Relaxed structures from a DFT study of Co on C's site at the 90° Shockley partial in C (Fd-3m)

They can include metastable forms and reference structures, such as a clean host or a free molecule. Learned potentials proposed many of the starting structures, and made any amorphous part.

The defect in the dipole's cell (C575Co, charge -1, net moment 2 μB), relaxed in r2SCAN:
576
Lattice="12.3639 -12.4029 0.0097 13.8274 12.4029 -0.0127 0 0 10.0687" pbc="T T T"
C 12.936 -10.571 0.012
C 14.343 -10.037 0.015
C 9.913 -8.524 0.011
C 14.28 -8.493 0.011
C 11.363 -7.993 0.011
C 15.702 -7.961 0.009
C 11.342 -6.437 0.009
C 15.689 -6.435 0.007
C 12.8 -5.924 0.009
C 12.819 -4.379 0.008
C 17.145 -4.412 0.007
C 14.284 -3.874 0.006
C 18.592 -3.927 0.018
C 5.399 -3.843 0.003
C 9.899 -3.837 0.005
C 18.626 -2.4 0.028
C 9.96 -2.285 0.008
C 14.352 -2.331 0.004
C 2.361 -1.815 0.015
C 11.477 -1.788 0.007
C 2.199 -0.248 0.031
C 11.628 -0.243 0.017
C 0.713 0.261 0.013
C 4.982 0.318 0.046
C 13.113 0.26 0.004
C 13.25 1.805 0.006
C 4.836 1.893 0.006
C 8.998 1.93 0.018
C 19.204 2.209 0.042
C 14.737 2.311 0.002
C 10.43 2.377 0.007
C 19.259 3.815 0.025
C 10.486 3.902 0.005
C 14.813 3.857 0.003
C 11.932 4.395 0.003
C 16.298 4.363 0.004
C 20.755 4.397 0.011
C 7.638 5.947 -0.002
C 11.955 5.926 0.003
C 16.317 5.921 0.002
C 9.08 6.436 0.011
C 13.401 6.438 0
C 17.787 6.444 0.004
C 9.075 7.945 0.024
C 13.384 7.979 -0.002
C 17.766 8.011 -0.002
C 10.502 8.461 -0.003
C 14.822 8.503 -0.002
C 14.759 10.05 -0.004
C 20.071 -1.936 0.115
C 8.776 0.448 0.174
C 20.391 -0.451 0.412
C 7.274 0.459 0.843
C 21.904 -0.439 1.085
C 6.947 1.945 1.139
C 7.662 -3.809 1.235
C 7.674 -2.23 1.204
C 9.264 -1.738 1.25
C 18.058 -0.359 1.235
C 15.288 0.238 1.242
C 24.749 0.234 1.243
Co 21.421 2.169 1.218
C 8.327 2.476 1.249
C 5.482 4.459 1.231
C 10.772 -10.597 1.264
C 12.188 -10.056 1.271
C 12.109 -8.506 1.269
C 16.427 -8.469 1.261
C 9.147 -7.989 1.272
C 13.545 -7.982 1.269
C 9.148 -6.424 1.266
C 13.525 -6.441 1.267
C 17.842 -6.439 1.255
C 19.285 -5.956 1.265
C 6.173 -5.924 1.272
C 10.61 -5.909 1.268
C 14.969 -5.927 1.266
C 19.29 -4.457 1.277
C 10.624 -4.356 1.267
C 14.989 -4.394 1.265
C 6.166 -4.34 1.261
C 20.72 -3.968 1.313
C 12.105 -3.855 1.268
C 16.438 -3.899 1.264
C 20.717 -2.471 1.35
C 16.493 -2.368 1.262
C 3.13 -2.321 1.275
C 12.172 -2.311 1.268
C 17.933 -1.897 1.269
C 22.116 -1.943 1.259
C 4.589 -1.759 1.283
C 13.66 -1.808 1.263
C 13.795 -0.264 1.257
C 4.437 -0.198 1.343
C 9.516 -0.189 1.312
C 2.894 0.292 1.303
C 10.973 0.283 1.284
C 11.101 1.832 1.27
C 15.438 1.783 1.256
C 2.718 1.855 1.268
C 12.563 2.329 1.266
C 16.957 2.274 1.26
C 4.104 2.404 1.259
C 17.023 3.834 1.262
C 12.635 3.871 1.263
C 8.347 3.961 1.258
C 21.492 4.007 1.274
C 18.522 4.34 1.277
C 9.785 4.426 1.263
C 14.1 4.378 1.262
C 9.8 5.936 1.268
C 14.124 5.923 1.26
C 18.529 5.928 1.266
C 11.237 6.439 1.262
C 15.585 6.44 1.26
C 11.225 7.964 1.26
C 15.566 7.993 1.258
C 12.651 8.488 1.257
C 17.02 8.528 1.259
C 12.595 10.025 1.25
C 14.006 10.563 1.253
C 13.859 12.133 1.252
C 19.677 1.6 1.356
C 19.473 0.119 1.463
C 7.371 -0.157 2.317
C 6.207 2.471 2.435
C 12.936 -10.57 2.531
C 14.343 -10.035 2.534
C 9.908 -8.523 2.525
C 14.279 -8.494 2.528
C 11.361 -7.994 2.527
C 15.702 -7.968 2.524
C 6.905 -6.433 2.547
C 11.341 -6.438 2.526
C 15.687 -6.443 2.524
C 8.393 -5.91 2.525
C 12.799 -5.925 2.526
C 17.123 -5.94 2.518
C 12.819 -4.38 2.525
C 17.135 -4.43 2.523
C 8.397 -4.332 2.514
C 18.574 -3.965 2.528
C 14.283 -3.875 2.524
C 5.431 -3.812 2.526
C 9.893 -3.831 2.527
C 18.588 -2.483 2.538
C 22.826 -2.408 2.525
C 9.944 -2.275 2.531
C 14.35 -2.333 2.522
C 5.389 -2.217 2.516
C 2.353 -1.817 2.528
C 11.471 -1.784 2.533
C 15.81 -1.839 2.519
C 7.021 -1.696 2.451
C 15.932 -0.29 2.508
C 24.052 -0.308 2.484
C 2.192 -0.247 2.537
C 11.622 -0.242 2.547
C 17.382 0.177 2.481
C 22.532 0.186 2.461
C 0.716 0.262 2.52
C 13.116 0.261 2.532
C 13.253 1.806 2.525
C 4.811 1.943 2.525
C 8.966 1.879 2.517
C 14.74 2.31 2.521
C 23.833 2.315 2.522
C 10.415 2.354 2.525
C 19.251 3.814 2.548
C 10.477 3.891 2.522
C 14.814 3.858 2.52
C 6.203 3.967 2.472
C 11.929 4.388 2.521
C 16.299 4.364 2.521
C 20.753 4.396 2.528
C 7.633 4.455 2.509
C 11.952 5.922 2.52
C 16.319 5.925 2.519
C 7.639 5.954 2.52
C 9.082 6.437 2.531
C 13.399 6.436 2.519
C 17.793 6.451 2.521
C 9.078 7.942 2.544
C 13.382 7.977 2.516
C 17.776 8.028 2.516
C 10.5 8.467 2.523
C 14.82 8.502 2.515
C 14.755 10.048 2.512
C 11.856 10.538 2.507
C 19.97 -1.949 2.647
C 8.823 0.319 2.554
C 17.613 1.738 2.561
C 22.449 1.713 2.587
C 19.177 2.213 2.591
C 5.031 0.446 2.697
C 19.631 -0.467 2.941
C 6.522 0.455 3.376
C 18.135 -0.455 3.617
C 21.95 -0.328 3.738
C 6.851 1.934 3.67
C 10.772 -10.588 3.788
C 12.189 -10.054 3.793
C 12.11 -8.505 3.787
C 16.425 -8.464 3.788
C 9.16 -8.008 3.785
C 13.545 -7.982 3.787
C 9.137 -6.439 3.782
C 13.525 -6.441 3.785
C 17.844 -6.439 3.775
C 6.172 -5.919 3.794
C 10.606 -5.92 3.784
C 14.969 -5.929 3.783
C 19.285 -5.949 3.788
C 10.621 -4.363 3.783
C 14.988 -4.398 3.783
C 19.291 -4.448 3.797
C 6.165 -4.34 3.786
C 20.725 -3.959 3.819
C 12.105 -3.859 3.784
C 16.434 -3.906 3.782
C 7.657 -3.809 3.772
C 16.485 -2.382 3.781
C 3.12 -2.33 3.781
C 12.174 -2.314 3.785
C 7.666 -2.226 3.753
C 17.918 -1.936 3.77
C 22.09 -1.899 3.779
C 4.557 -1.76 3.78
C 13.662 -1.809 3.782
C 9.225 -1.738 3.81
C 13.797 -0.263 3.785
C 4.289 -0.191 3.84
C 15.279 0.239 3.773
C 24.746 0.242 3.753
C 2.844 0.287 3.806
C 10.923 0.289 3.819
C 11.091 1.832 3.789
C 15.426 1.787 3.788
C 2.713 1.859 3.786
C 12.561 2.327 3.783
C 16.931 2.283 3.79
C 21.594 2.291 3.787
C 4.104 2.42 3.786
C 8.292 2.395 3.759
C 17.017 3.841 3.785
C 8.33 3.924 3.767
C 12.634 3.87 3.78
C 21.526 3.856 3.776
C 18.519 4.347 3.791
C 9.775 4.408 3.779
C 14.1 4.377 3.779
C 5.486 4.455 3.752
C 9.794 5.927 3.784
C 14.124 5.922 3.777
C 18.527 5.93 3.784
C 11.235 6.432 3.778
C 15.584 6.438 3.777
C 11.224 7.957 3.776
C 15.564 7.99 3.774
C 12.65 8.488 3.774
C 17.015 8.523 3.774
C 12.594 10.03 3.768
C 14.007 10.565 3.77
C 13.865 12.135 3.761
C 20.714 -2.455 3.851
C 9.37 -0.193 3.858
C 20.119 1.718 3.85
C 20.492 0.176 3.976
C 6.429 -0.176 4.831
C 9.912 -8.523 5.045
C 14.281 -8.492 5.046
C 11.364 -7.993 5.046
C 15.703 -7.96 5.043
C 6.917 -6.458 5.048
C 11.34 -6.439 5.044
C 15.69 -6.435 5.042
C 8.394 -5.925 5.039
C 12.799 -5.925 5.044
C 17.13 -5.929 5.036
C 12.819 -4.379 5.043
C 17.147 -4.41 5.042
C 8.4 -4.346 5.029
C 14.285 -3.873 5.042
C 5.399 -3.841 5.041
C 9.897 -3.841 5.041
C 22.825 -2.424 5.032
C 5.341 -2.288 5.03
C 9.959 -2.287 5.043
C 14.353 -2.33 5.04
C 2.361 -1.814 5.05
C 11.476 -1.789 5.042
C 15.824 -1.836 5.034
C 6.796 -1.721 4.963
C 15.99 -0.293 5.005
C 24.09 -0.289 5.011
C 17.544 0.19 4.965
C 22.639 0.188 4.979
C 0.713 0.263 5.049
C 13.112 0.259 5.04
C 17.687 1.737 5.014
C 13.248 1.805 5.043
C 22.369 1.762 5.045
C 4.837 1.894 5.041
C 14.734 2.311 5.041
C 23.815 2.329 5.037
C 10.43 2.377 5.041
C 6.21 2.451 4.967
C 19.266 3.813 5.049
C 10.485 3.902 5.04
C 14.812 3.858 5.04
C 6.199 3.957 5.001
C 7.632 4.445 5.024
C 11.932 4.395 5.038
C 16.298 4.364 5.04
C 20.757 4.351 5.038
C 7.638 5.947 5.032
C 11.955 5.926 5.037
C 16.316 5.921 5.038
C 9.08 6.436 5.045
C 13.4 6.439 5.035
C 17.787 6.443 5.04
C 13.383 7.98 5.033
C 17.766 8.011 5.034
C 10.502 8.461 5.031
C 14.821 8.504 5.033
C 14.757 10.051 5.032
C 11.855 10.54 5.022
C 12.935 -10.568 5.051
C 14.344 -10.036 5.052
C 18.593 -3.926 5.053
C 18.629 -2.398 5.062
C 20.073 -1.935 5.148
C 2.199 -0.247 5.067
C 11.627 -0.244 5.053
C 4.982 0.319 5.08
C 8.998 1.93 5.052
C 19.257 2.226 5.068
C 9.075 7.945 5.058
C 8.775 0.448 5.208
C 20.402 -0.455 5.439
C 7.274 0.46 5.877
C 21.898 -0.449 6.12
C 7.674 -2.231 6.238
C 6.948 1.946 6.173
C 10.755 -10.587 6.3
C 12.183 -10.052 6.304
C 12.111 -8.505 6.303
C 16.428 -8.469 6.295
C 9.149 -8.027 6.305
C 13.547 -7.981 6.303
C 9.129 -6.449 6.3
C 13.526 -6.439 6.302
C 17.843 -6.439 6.289
C 19.285 -5.956 6.3
C 6.179 -5.937 6.306
C 10.603 -5.926 6.303
C 14.972 -5.925 6.3
C 19.291 -4.457 6.311
C 10.618 -4.365 6.302
C 14.992 -4.391 6.3
C 6.168 -4.344 6.295
C 20.721 -3.969 6.347
C 12.102 -3.86 6.302
C 16.444 -3.894 6.299
C 7.662 -3.811 6.269
C 16.503 -2.357 6.296
C 3.13 -2.321 6.309
C 12.17 -2.314 6.303
C 17.954 -1.881 6.304
C 22.116 -1.946 6.292
C 4.589 -1.758 6.317
C 13.66 -1.809 6.298
C 9.263 -1.739 6.284
C 13.796 -0.264 6.291
C 18.096 -0.321 6.268
C 9.515 -0.189 6.347
C 15.292 0.239 6.276
C 24.743 0.243 6.279
C 2.897 0.293 6.337
C 10.972 0.283 6.318
C 11.099 1.832 6.304
C 15.442 1.782 6.291
C 2.722 1.856 6.301
C 21.54 2.218 6.301
C 12.561 2.329 6.301
C 16.974 2.273 6.292
C 4.106 2.404 6.293
C 8.327 2.476 6.283
C 17.03 3.833 6.296
C 21.493 3.819 6.297
C 12.634 3.871 6.298
C 8.347 3.961 6.293
C 18.529 4.336 6.31
C 9.785 4.426 6.297
C 14.1 4.378 6.296
C 5.483 4.46 6.265
C 9.8 5.936 6.302
C 14.124 5.923 6.295
C 18.532 5.923 6.3
C 11.237 6.439 6.296
C 15.585 6.44 6.294
C 11.224 7.964 6.294
C 15.565 7.993 6.292
C 12.649 8.49 6.29
C 17.02 8.528 6.293
C 12.591 10.031 6.284
C 14.003 10.565 6.287
C 13.858 12.136 6.286
C 20.717 -2.472 6.384
C 4.438 -0.197 6.377
C 19.9 1.696 6.371
C 19.551 0.156 6.502
C 7.371 -0.157 7.351
C 8.395 -4.337 7.546
C 5.389 -2.216 7.548
C 7.021 -1.695 7.485
C 15.942 -0.286 7.538
C 24.042 -0.297 7.512
C 17.402 0.185 7.51
C 22.491 0.192 7.471
C 22.339 1.758 7.523
C 23.81 2.318 7.54
C 6.208 2.471 7.47
C 6.204 3.967 7.507
C 7.633 4.455 7.543
C 13.382 7.977 7.549
C 17.777 8.027 7.549
C 14.819 8.502 7.549
C 14.754 10.048 7.546
C 11.851 10.542 7.539
C 12.942 -10.568 7.559
C 14.347 -10.035 7.564
C 9.909 -8.529 7.561
C 14.282 -8.493 7.561
C 11.363 -7.996 7.561
C 15.703 -7.967 7.558
C 6.917 -6.461 7.564
C 11.34 -6.442 7.56
C 15.688 -6.442 7.558
C 8.392 -5.923 7.556
C 12.799 -5.926 7.56
C 17.124 -5.938 7.552
C 12.819 -4.381 7.559
C 17.137 -4.428 7.557
C 18.576 -3.963 7.562
C 14.284 -3.874 7.558
C 5.431 -3.812 7.557
C 9.891 -3.835 7.56
C 18.594 -2.478 7.572
C 22.825 -2.41 7.558
C 9.943 -2.277 7.565
C 14.352 -2.332 7.555
C 2.353 -1.817 7.561
C 11.47 -1.786 7.566
C 15.816 -1.835 7.551
C 2.194 -0.247 7.57
C 11.621 -0.243 7.58
C 0.719 0.262 7.552
C 8.822 0.319 7.588
C 13.116 0.26 7.565
C 17.651 1.736 7.573
C 13.252 1.805 7.557
C 4.812 1.943 7.56
C 8.966 1.879 7.551
C 19.252 2.23 7.622
C 14.74 2.31 7.552
C 10.415 2.354 7.559
C 19.263 3.811 7.591
C 10.477 3.891 7.556
C 14.815 3.857 7.553
C 20.759 4.346 7.566
C 11.928 4.388 7.555
C 16.302 4.363 7.554
C 11.952 5.922 7.554
C 16.32 5.924 7.552
C 7.639 5.954 7.555
C 9.082 6.437 7.565
C 13.399 6.436 7.552
C 17.795 6.449 7.555
C 9.078 7.941 7.579
C 10.501 8.465 7.557
C 19.975 -1.947 7.682
C 5.032 0.447 7.732
C 19.649 -0.46 7.98
C 6.522 0.455 8.411
C 18.139 -0.451 8.649
C 6.851 1.934 8.705
C 10.787 -10.589 8.802
C 12.197 -10.055 8.808
C 12.112 -8.506 8.819
C 16.425 -8.464 8.822
C 9.162 -8.01 8.824
C 13.546 -7.982 8.82
C 9.137 -6.44 8.817
C 13.526 -6.441 8.819
C 17.844 -6.439 8.809
C 6.173 -5.922 8.816
C 10.607 -5.921 8.818
C 14.969 -5.928 8.817
C 19.285 -5.95 8.822
C 10.621 -4.363 8.817
C 14.989 -4.397 8.817
C 19.291 -4.448 8.831
C 6.165 -4.341 8.809
C 12.105 -3.859 8.817
C 16.435 -3.905 8.815
C 7.657 -3.809 8.803
C 16.487 -2.381 8.814
C 3.12 -2.33 8.815
C 12.174 -2.314 8.818
C 7.666 -2.227 8.785
C 17.921 -1.934 8.802
C 22.09 -1.904 8.808
C 4.558 -1.76 8.813
C 13.662 -1.808 8.815
C 9.225 -1.738 8.843
C 13.798 -0.263 8.816
C 21.95 -0.34 8.765
C 15.281 0.24 8.802
C 24.751 0.239 8.781
C 2.845 0.286 8.839
C 11.091 1.832 8.823
C 15.43 1.786 8.81
C 2.714 1.859 8.819
C 12.562 2.327 8.816
C 16.94 2.282 8.808
C 21.608 2.283 8.824
C 4.104 2.42 8.82
C 8.292 2.395 8.793
C 17.02 3.839 8.815
C 8.329 3.924 8.802
C 12.634 3.87 8.814
C 21.532 3.852 8.826
C 18.521 4.346 8.832
C 9.775 4.408 8.813
C 14.101 4.377 8.812
C 5.486 4.455 8.786
C 9.794 5.927 8.818
C 14.124 5.922 8.811
C 18.528 5.929 8.816
C 11.235 6.432 8.812
C 15.584 6.438 8.81
C 11.224 7.957 8.81
C 15.564 7.99 8.807
C 12.651 8.487 8.805
C 17.016 8.523 8.807
C 12.596 10.027 8.8
C 14.009 10.563 8.801
C 13.867 12.133 8.789
C 20.724 -3.96 8.853
C 20.714 -2.457 8.887
C 4.289 -0.191 8.874
C 9.37 -0.193 8.892
C 10.923 0.289 8.852
C 20.129 1.714 8.906
C 20.497 0.173 9.03
C 6.429 -0.176 9.865
C 6.796 -1.722 9.997
C 15.984 -0.295 10.035
C 24.106 -0.314 10.037
C 17.527 0.182 9.998
C 22.678 0.161 9.978
C 17.66 1.735 10.033
C 22.522 1.676 9.956
C 23.859 2.314 10.044
C 6.209 2.451 10.002
C 6.199 3.956 10.035
C 6.907 -6.433 10.066
C 8.396 -5.914 10.071
C 17.129 -5.93 10.07
C 8.401 -4.342 10.061
C 22.827 -2.424 10.067
C 5.341 -2.289 10.062
C 15.82 -1.838 10.066
C 7.632 4.445 10.058
C 11.864 10.53 10.054
